First-principles data

formula  symmetry  theory  shortfall of the RPA's cohesive energy [eV per atom]
strontium thioaluminate (SrAl2S4)  Cccm, No. 66  derived from diffusion Monte Carlo on cohesion (with LDA's fixed nodes) and from the RPA on formation and cohesion (on r2SCAN's orbitals)  0.17
AlSiCN  Pmn21, No. 31  derived from diffusion Monte Carlo on cohesion (with LDA's fixed nodes) and from the RPA on formation and cohesion (on r2SCAN's orbitals)  0.30
rock-salt BaO  Fm-3m  derived from diffusion Monte Carlo on cohesion (with LDA's fixed nodes) and from the RPA on formation and cohesion (on r2SCAN's orbitals)  0.11
Ba2SiSe3S  P21, No. 4  derived from diffusion Monte Carlo on cohesion (with LDA's fixed nodes) and from the RPA on formation and cohesion (on r2SCAN's orbitals)  0.25
CaSb2F8  C2/m, No. 12  derived from diffusion Monte Carlo on cohesion (with LDA's fixed nodes) and from the RPA on formation and cohesion (on r2SCAN's orbitals)  0.21
Al2SeS2  Cc, No. 9  derived from diffusion Monte Carlo on cohesion (with LDA's fixed nodes) and from the RPA on formation and cohesion (on r2SCAN's orbitals)  0.20
Ba4MgSi2N6  Fddd, No. 70  derived from diffusion Monte Carlo on cohesion (with LDA's fixed nodes) and from the RPA on formation and cohesion (on r2SCAN's orbitals)  0.12